Simulation summary

| Compound | Space group | Method | Result |
|---|---|---|---|
| CaRu4Si2 | Cmmm | DFT (r2SCAN) | unscreened plasma energy of free electrons 2.53 eV; least unscreened plasma energy over polarisations 1.21 eV; lowest plasmon 16.19 eV; sunlight absorbed by an opaque piece 40 %; daylight through a 10 nm film 11 %; width of hyperbolic range 0.03 eV |
| NdOs2Si2 | I4/mmm | DFT (r2SCAN) | unscreened plasma energy of free electrons 4.75 eV; least unscreened plasma energy over polarisations 4.07 eV; sunlight absorbed by an opaque piece 49 %; daylight through a 10 nm film 41 %; mean interband ε2 from 800 to 2500 nm 22 |
| SmMg2Cu9 | P63/mmc | DFT (r2SCAN) | unscreened plasma energy of free electrons 4.15 eV; least unscreened plasma energy over polarisations 3.40 eV; lowest plasmon 9.51 eV; plasmonic quality −ε1/ε2 at 633 nm 1.5; sunlight absorbed by an opaque piece 23 %; daylight through a 10 nm film 38 % |
| Sr2Pd | Pnma, No. 62 | DFT (r2SCAN) | unscreened plasma energy of free electrons 2.18 eV; least unscreened plasma energy over polarisations 2.02 eV; lowest plasmon 6.33 eV; plasmonic quality −ε1/ε2 at 633 nm 0.72; sunlight absorbed by an opaque piece 43 %; daylight through a 10 nm film 48 % |